Calculations on HI/RuAl(110), clean surface (molecular adsorption, coverage 1.00 nm⁻²) with r²SCAN+rVV10 (remark: at best metastable, as a reacted form is lower in r2SCAN+rVV10) yield a net atoms-in-molecules (Bader) charge on the adsorbate of 0.06 e and a work function change upon adsorption of -0.58 eV.
With r²SCAN on HSE06 geometries, we obtain for Mg_Si in 4H-carborundum (4H polytype, charge 0, spin 1, on the quasi-cubic site of Si, about Cs symmetry, nucleus: C with 3 Si at 1.85 to 1.86 Å and 1 Mg at 2.15 Å, with the most spin) (remark: in a test radical the isotropic part was over 25% off the all-electron value) a carbon-13 contact hyperfine coupling of 34.0 MHz and a b(¹³C) (where A∥ = a + 2b) of 22.2 MHz.
Calculations on a Ga atom (neighbours O at 1.82, 1.85, 1.88 and 1.88 Å; nearest metal Ga at 2.90 Å; 3.18 Å from the defect) at an O vacancy holding one H (charge 0; as H on metal; the missing O was bonded to 3 Ga; nearest metals Ga at 1.8 Å, Ga at 1.8 Å, Ga at 2.5 Å, Ga at 3.1 Å and Ga at 3.4 Å) in amorphous Ga2O3 with HSE06 on r²SCAN geometries (remark: a learned potential made the glass; this form is never the stable one in HSE06) yield a spin-up minus spin-down s-electron count in the atomic PAW sphere of 0.004 electrons, an α minus β p-electron population in the atom's PAW sphere of 0.005 electrons and a local d spin magnetization in the PAW sphere of 0.001 electrons.
With RPBE on rescaled r²SCAN geometries, we obtain for a free-standing (111) slab, 1.12 nm thick, of rhodium aluminide (Pm-3m, no. 221) (13-atomic-layer slab, Al termination on both surfaces, 300 K, current ∥ [10-1]) (remark: not checked against measurements) a G_ball/W (ΔEF = -0.2 eV) of 8.16 G₀/nm, a G_ball/W (ΔEF = -0.1 eV) of 8.33 G₀/nm, a G_ball/W (ΔEF = +0.1 eV) of 7.30 G₀/nm and a G_ball/W (ΔEF = +0.2 eV) of 5.36 G₀/nm.
Calculations on the 180° domain wall on (010) in polar orthorhombic (Pca21) HfO2 (with the tetragonal pattern reversed and the polar layers in register, which is locally Pbca, at +1% biaxial strain across the polar axis) with r²SCAN+rVV10 yield a mean Hf bond length inside a domain of 2.153 Å, a lav(Hf), domain wall of 2.151 Å and an average bond distance around Hf in the transition state of domain-wall migration of 2.142 Å.
With r²SCAN+rVV10, we obtain for the reaction MoCl5 → MoCl4* + Cl* at a full inhibitor layer of 3-hexyne (bound by hexyne → C6H9* + ½ H2; 2.7 per nm²) on bare Cu(111) surface (lateral cell area: 1.48 nm²) (remark: not checked against measurements; from a constrained structure, not a true saddle; the inhibitors move aside, over an unknown barrier) an ETS relative to the separated reactants of -2.14 eV and a shift of the transition-state energy by the inhibitor, inhibited less uninhibited surface, each at its best site of 1.43 eV.
With CCSD(T)//ωB97X-D3(BJ), we obtain for gaseous Ni(CO)4 (name: tetracarbonylnickel) (remark: a large triples correction) an adiabatic IP of 8.59 eV.
With PBE0-D3(BJ) on r²SCAN+rVV10 geometries, we obtain for the reaction Si-O + NH3 → Si-NH2 + H-O of one molecule with one Si-O bond in a-Si2N2O (for a single site chosen for its low-energy product, bond length 1.67 Å, the Si under attack bound to 2 O and 2 N and the departing O to 2 Si at 89° to that bond) (remark: barely checked against measurements; a learned potential made the glass; probably about 0.2 eV too low, to judge by coupled cluster on molecules; a higher saddle may lie on the way) a ΔE‡ (relative to the separated gas molecule and glass) of 2.27 eV and an activation energy Ea from the lowest-energy pre-reaction state at the bond of 1.91 eV.
Calculations on atomic chlorine adsorbed on molybdenum (321) with optB88-vdW//rev-vdW-DF2 (remark: the same calculation in rev-vdW-DF2 missed its lab check on binding energies) yield a harmonic free energy of adsorption at 10 Pa and 200 °C of -3.68 eV, a harmonic free energy of adsorption at 10 Pa and 300 °C of -3.47 eV and a harmonic free energy of adsorption at 10 Pa and 400 °C of -3.27 eV.
With r²SCAN on r²SCAN+rVV10 geometries, we obtain for a free-standing (100) film of 6 cation layers cut from antipolar orthorhombic (Pbca) ZrO2 (indexed on a 10.1 × 5.3 × 5.1 Å cell, with 2 HCl taken up on each face per 27 Å² cell) (remark: not checked against measurements) a surface formation energy (mean of both faces, relative to the crystal and free HCl at 0 K) of -0.26 J m-2, a total energy referenced to the bulk monoclinic (P21/c) crystal and isolated HCl molecules at T = 0 K of -32.8 meV per cation, a polymorph energy of the bulk from which the slab was cut, measured from the monoclinic (P21/c) bulk of 39.8 meV per cation and a reaction energy per HCl taken up by the bare film (negative if exothermic) of -1.786 eV.
Calculations on gas-phase RuOCl4 fragmenting into RuOCl3 and atomic chlorine with B2GP-PLYP-D3(BJ)//ωB97X-D3(BJ) (remark: not checked against measurements) yield a bond strength (BDE, 0 K) of 1.88 eV.
Calculations on the reaction Cl* + H* → HCl(g) (recombinative desorption) at the two atoms of one dimer (Ge-Cl and Ge-H) on otherwise clean Si(001)-(2×1) surface (2.36 nm² slab cell) with r²SCAN+rVV10 yield a TS distance between the Cl and H atoms that become bonded of 1.44 Å, a TS bond length of the Ge–H bond that is cleaved of 2.04 Å, a TS bond length of the Ge–Cl bond that is cleaved of 2.56 Å and a lower bound on ν‡ (imaginary mode, absolute value) of 186 1/cm.
With scalar-relativistic ωB97M-V, we obtain for an isolated pair of neutral Na and Fe atoms (lowest electronic state found, head-on collision, by centre-of-mass energy) (remark: not checked against measurements) a minimum interatomic separation R_min in a collision at 1000 eV of 0.4153 Å and a minimum interatomic separation R_min in a collision at 3000 eV of 0.2697 Å.
Calculations on magnesium on the gallium site with added hydrogen near the interface of a-Al2O3 on a-InGa3Zn2O8 (2.3 Å into the a-InGa3Zn2O8 from interface 1) with HSE06 (remark: one site in one model; shallow levels aren't counted) yield a lowest-formation-energy charge state across the whole amorphous InGa3Zn2O8 band gap of 0.00 e.
With ωB97M-V/C-PCM//B3LYP-D4, we obtain for HF-mediated hydrolytic Ge–Ge scission of Ge(GeH3)(OH)2-GeH3, a cluster model for germanium, in water (explicit solvation by 3 extra waters, 1 molar etchant, direct channel, not via an adduct) (remark: this method missed its lab check) a ΔG of the reactant complex vs. separated reactants (25 °C) of 17.2 kJ mol⁻¹, a Gibbs energy of the first transition state relative to the separated reactants (Ge-O forms, Ge-Ge breaks and 3 H transfers, 25 °C) of 148.2 kJ/mol, a relative Gibbs energy ΔG of the intermediate (bond cleaved, incoming group bound to the central atom, 25 °C, separated reactants as zero) of 152.4 kJ mol⁻¹, a free energy of the second transition state (2 hydrogen transfers) with respect to the isolated reactants at 25 °C of 166.5 kJ mol⁻¹ and a ΔG(separated reactants → product complex) at 25 °C of 20.6 kJ mol⁻¹.
With ωB97M-V//PBE0-D3(BJ), we obtain for the gas-phase reaction Si(OEt)4 + H2O → Si(OH)(OEt)3 + EtOH (remark: not checked against measurements) a reaction enthalpy at 298 K of 6.6 kJ mol⁻¹, a Gibbs energy change on reaction at 298 K and 1 bar of -6 kJ mol⁻¹, a Gibbs energy change on reaction at 500 K and 1 bar of -16 kJ mol⁻¹ and a Gibbs energy change on reaction at 700 K and 1 bar of -27 kJ mol⁻¹.
Calculations on Lu-substituted polar orthorhombic Hf0.5Zr0.5O2 with Lu on 18.8% of cation sites and 4.69% of the O sites vacant to compensate it (zero stress, one Hf13Zr13Lu6O61 special quasirandom structure (SQS)) with LDA (remark: not checked against measurements; the polar phase is strongly distorted) yield a cell parameter a of 5.178 Å, a cell parameter b of 5.035 Å and a c-axis lattice constant of 5.071 Å.
Calculations on diffusion of Ge through the fcc Au lattice with r2SCAN (remark: this method missed its lab check) yield a ΔE_sub of Ge relative to the most stable Ge state there of 0.00 eV and a substitutional germanium–gold vacancy pair energy relative to the most stable germanium state there of 0.31 eV.
With HSE06 on r²SCAN+rVV10 geometries, we obtain for a vacuum-separated Hf0.5Zr0.5O2 (011) slab containing 8 cation planes and constructed from the non-centrosymmetric orthorhombic structure (space group Pca2_1) (polar axis c, Hf and Zr in alternate planes, with 1 × (3 O replaced by 2 N) on each face per 37 Å² cell) (remark: not checked against measurements; includes the effect of the field from its faces' net charge; rough, as the bare film leaves this phase) an E_sub per 2 N replacing 3 O (bare film reference, NH3 source, H2O by-product, negative if favorable) of 4.570 eV.
With ωB97M-V//r²SCAN+rVV10, we obtain for the reaction N-H* + Ru(EtCp)2 → N-Ru(EtCp)* + EtCpH (Ru(EtCp)2 = bis(ethylcyclopentadienyl)ruthenium) at a full inhibitor layer of trichloro(propyl)silane (bound by Si(nPr)Cl3 + H* → SiC3H7Cl2* + HCl; 2.6 per nm²) on amorphous Si3N4, surface groups: 4.3 NH2/nm² + 4.3 NH/nm² (lateral cell area: 1.16 nm²) (remark: not checked against measurements; a higher saddle may lie on the way; its edge-sharing tetrahedra may be unusually reactive; one patch of a glass that a learned potential made; the slab has a lower form) an ETS relative to the separated reactants of 3.70 eV, an Ea from the adsorbed state of 4.73 eV and a shift of the transition-state energy by the inhibitor, inhibited less uninhibited surface, each at its best site of 1.72 eV.
Calculations on the reaction O-H* + BCl3 → O-BCl2* + HCl on amorphous SiO2 surface bearing 4.1 OH groups per nm² (at a gas pressure of 10 Pa, in a 1.45 nm² simulation cell) with transition-state theory on rev-vdW-DF2//r²SCAN+rVV10 (remark: this method missed its lab check on sticking probabilities; one patch of a glass that a learned potential made; the slab has a lower form) yield an Ea(from adsorbed state, 250 °C) in the Arrhenius rate law of 0.27 eV, a log10 k_fwd (k_fwd in s⁻¹, adsorbed reactant) at 250 °C of 10.5, a decadic logarithm of the reverse reaction rate constant, k in s⁻¹, at 250 °C of 8.5 and a log10 of the probability of reaction per gas-surface collision at 250 °C of -0.6.
Calculations on an H atom (of a hydroxyl; nearest O at 0.968 and 2.73 Å; its O has Zn at 1.97 Å (which has 4 O), In at 2.16 Å (3 O), In at 2.55 Å (6 O)) at interstitial H (charge -1; as a hydroxyl; nearest metals Zn at 2.4 Å, In at 2.6 Å, In at 3.0 Å, Ga at 3.2 Å and Ga at 3.2 Å) in amorphous InGaZnO4 with a low mass density of 5.24 g cm⁻³ with LAK on r²SCAN geometries (remark: such values missed their lab check, which had only other elements; a learned potential made the glass; metals trap two of the electrons, and in HSE06 such forms are almost never as stable as charge +1; includes a lasting rearrangement of the glass) yield a ²H QCC (C_Q) of 0.296 MHz and an electric field gradient asymmetry parameter of 0.03.
Calculations on SiMe3(OMe) adsorbed on Ru(0001), with a full layer of H in fcc hollows (molecular adsorption, coverage 0.99 nm⁻²) with r²SCAN+rVV10 yield a net atoms-in-molecules (Bader) charge on the adsorbate of -0.02 e and a work function change upon adsorption of -0.41 eV.
Calculations on the I-loss channel forming GeOI⁻ in DEA to gaseous GeOI2 with ωB97M-V//ωB97X-D3(BJ) (remark: not checked against measurements) yield a thermochemical threshold at 0 K of -1.68 eV.